Computed values

According to revTPSS, β-dimolybdenum nitride has a bulk modulus of 319 GPa. Experimentally, Mo2N (phase not stated) has a bulk modulus of 301 GPa.